First-principles data

SbAsTe3 [Pnma], sheet, 2 layers / HSE06+D3 / mean nearest-neighbor separation 2.802 Å / vertical distance between the top and bottom atoms 13.97 Å / mean interlayer spacing ⟨d⟩ 7.548 Å
NbWMo, (110) surface slab, ~8 Å slab cut parallel to {10-10} of the hexagonal parent structure, with Co occupying the outermost W sites / MS-PBEl / near-Fermi-level density of states (DOS, window half-width ≈ 0.2 eV) 0.940 states/eV per atom
TeS [P212121], Bi substituting for Te (site 2 of 2), 1 in 16 / r²SCAN+D3(BJ) / lattice constant a 6.650 Å / unit-cell parameter b 7.455 Å / c-axis lattice parameter 10.33 Å / ⟨d_NN⟩ (dopant site, 2-fold coordination) 2.564 Å / atomic volume change ΔΩ/Ω_0 -1.755 %
TiAg2Al (110) surface [P4/mmm], slab thickness = 4.2 Å / PBEsol / net magnetic moment μ 0.28 μB per atom
Y3Au2Al [P4/mmm], neutral boron interstitial (B_i), 24-atom supercell / r²SCAN+SOC / near-Fermi-level density of states (DOS, window half-width ≈ 0.4 eV) 0.515 states/eV per atom
W5S7Se3 [Cm], sheet, 2 layers / rVV10 (remark: doubtful) / ionization energy 5.16 eV
Sc2ZrN3, (001) film, about 10 Å thick ({110} on the underlying cubic axes), with Al for the outermost Sc / TM / electron work function 4.48 eV
Ba2Ca7 (10-11) surface [P-31m], slab thickness = 10.1 Å / r2SCAN / near-Fermi-level density of states (DOS, window half-width ≈ 0.2 eV) 1.414 states/eV per atom
TeSe2 [C2], gallium replacing tellurium (Ga_Te), 1 in every 8 substituted / r²SCAN+rVV10 / theoretical largest energy gap near the Fermi level 0.565 eV / theoretical energy of the lowest unoccupied state relative to the highest occupied state 0.000 eV
Cd6S5Se [P2/m], bromine replacing selenium (Br_Se), 1 in every 4 substituted / r2SCAN / substitution energy -0.44 eV
LaAu2In [P63/mmc], (11-20) surface, 12.0 Å film / PBEsol / near-Fermi-level density of states (DOS, window half-width ≈ 0.2 eV) 0.660 states/eV per atom
NbSi (001) surface [P2_13], slab thickness = 5.0 Å / WC / theoretical E_g 0.00 eV
TaNb7AsP7 [P2], neutral antisite tantalum on the niobium sublattice (Ta_Nb) (site 1 of 5), 32 atoms per supercell, pure elements as reference / rev-vdW-DF2 (remark: doubtful: it includes the strain energy of another functional's geometry) / ΔE_f 0.08 eV
Zr3ZnO [Cmcm] / PBEsol / atomic volume 16.5 Å3/atom
BaY2S3 (10-10) surface [P-3m1], slab thickness = 6.9 Å / MACE-MPA-0 (machine-learned potential) / surface energy σ 1.08 J/m²
Rb2K2OBr2 [I4/mmm] / r²SCAN+D4 / CBM effective mass 0.40 mₑ
Mg4CuGa [C2/c], neutral Cu-on-Ga antisite, 24-atom cell / r2SCAN / avg. 1NN radial relaxation around the defect (+ outward, − inward) -0.051 Å / displacement d_max of the most displaced host atom 0.101 Å
WMoSeTe3 [P3m1], Bi substituting for Mo (site 1 of 2), 1 in 6 / SG4 (remark: doubtful: it includes the strain energy of another functional's geometry) / substitution energy 3.88 eV
CdZn3S4 [P-4m2], indium replacing zinc (In_Zn) (site 1 of 2), 1 in every 12 substituted / PET-OMat-S (machine-learned potential) / substitution energy 1.11 eV
CrCu8 (110) surface [I4/mmm], slab thickness = 10.8 Å / r²SCAN+rVV10 / near-Fermi-level density of states (DOS, window half-width ≈ 0.2 eV) 0.353 states/eV per atom / spin polarisation in the vicinity of the Fermi level -3.33 %
Mg4In3Ga2 [C2/m], (100) surface, 9.2 Å film / r2SCAN / electron work function 4.04 eV
Ga4AlP2Sb3 [R3m], Cd substituting for Ga (site 3 of 4), 1 in 16 / r2SCAN / substitution energy 0.27 eV
KHO (010) surface [P2_1/c], slab thickness = 3.9 Å / r²SCAN+rVV10 / surface energy σ 0.32 J/m²
Hf4ZrSe10 [C2/m] / PET-OMAD-S+D3(BJ) (machine-learned potential) / atomic volume 22.5 Å3/atom